Simulation summary

[PBEsol] LaAu2Cd2 (I4/mmm): lowest optical-branch frequency at the BZ center (negative for an imaginary mode) = 54.84 cm^-1
[r²SCAN] C1 Fe2 Ge2 Hf1 Y1 (No. 8), pressure: 2.5 GPa: distance from Y to its farthest first-shell neighbor = 2.562 Å, volume strain ε_V = -1.563 %
[PET-OMat-S (machine-learned potential)] AgAuCu3In (P3m1): elastic modulus C44 = 20.66 GPa, Poisson's ratio ν_H in the Hill approximation = 0.419, polycrystalline P-wave velocity = 3.541 km s⁻¹, v_t (polycrystal) = 1.322 km s⁻¹, Debye temperature from elastic wave velocities = 179.5 K
[HSE06+D3(BJ)] C10H8Br2Fe (No. 4), pressure: 1 GPa: calculated energy gap = 4.8 eV
[r²SCAN] Ga4 Rh2 Zr3 (No. 174), pressure: 8 GPa: calculated energy gap = 0.0 eV
[vdW-DF2] Ta2VFe3 (R-3m): magnetic moment = 0.4 μB/atom
[r²SCAN] Ca1 Cu1 O2 (No. 65), uniaxial [001] strain of +1%: cell length a = 5.387 Å, b lattice parameter = 11.01 Å, c-axis lattice parameter = 3.180 Å, mass density = 4.778 g/cm^3, avg. NN distance r_NN = 2.060 Å, shortest O–X distance (X in the first shell) = 1.931 Å
[HSE06] Se4 Sn1 Ta2 (No. 12): electronic DOS in a window of about ±0.2 eV centered on the Fermi energy = 0.249 states/eV per atom
[MACE-MPA-0 (machine-learned potential)] Ir3 Pb2 Sc2 (No. 160): cell volume per atom = 19 A^3/atom
[r²SCAN] Pb6Cd4Se4TeS5 (Pm): calculated energy gap = 0.6 eV
[PBEsol] Ge1 La4 P2 Se1 (No. 2): cell volume per atom = 28 A^3/atom
[optB88-vdW] Co4 Ga3 Mg1 (No. 166): electronic DOS in a window of about ±0.2 eV centered on the Fermi energy = 0.331 states/eV per atom
[r2SCAN+rVV10] Ag7Pb (Fm-3m): heat of formation = 0.1 eV atom⁻¹
[SOGGA] Ga4 Mn1 Ni5 (No. 123), pressure: 20 GPa: magnetic moment = 0.4 μB/atom
[PBEsol] Cu3 V1 (No. 221): cell volume per atom = 12 A^3/atom
[optB88-vdW] Pb8 S5 Se1 Te2 (No. 10): calculated energy gap = 0.3 eV